Simulation summary

Hg2CdSeS2 (Cmc21, No. 36), (110) surface plane, terminated by HgCdSeS over HgCdSeS, from the bulk band edges by hybrid DFT (HSE06) -> electron affinity 5.23 eV